DFT results

Formula	Space group	Method	Birefringence	Refractive index
DyGaO3	Pnma	r2SCAN, of the electrons alone, at long wavelengths	0.034	2.051
orthorhombic Bi2 O5 Ti1	#36	r2SCANh, of the electrons alone, at long wavelengths	0.017	2.194
rhombohedral Ag2 O11 Ta4	#167	r2SCANh, of the electrons alone, at long wavelengths	0.079	2.269
Rb2TiO3	Cmce	HSE06, of the electrons alone, at long wavelengths	0.018	1.648
tetragonal Ca3 O8 Ta2	#88	r2SCAN, of the electrons alone, at long wavelengths	0.006	1.969
rhombohedral O13 Te6 Zn1	#148	r2SCAN, of the electrons alone, at long wavelengths	0.131	2.216
La3FeO6	Cmc21	HSE06, on the structure from r2SCAN+U, of the electrons alone, at long wavelengths	0.036	1.989
GaAlN2	Pna21	r2SCAN, of the electrons alone, at long wavelengths	0.040	2.180
monoclinic B1 Cu1 S1 Se1	#9	r2SCANh, of the electrons alone, at long wavelengths	0.101	2.767
orthorhombic Ga1 O6 Tb3	#36	r2SCANh, of the electrons alone, at long wavelengths	0.035	1.936
Sm2Zr2O7	Fd-3m	r2SCANh, of the electrons alone, at long wavelengths	0.000	2.052
wurtzite MgTe	-	r2SCAN, of the electrons alone, at long wavelengths	0.022	2.226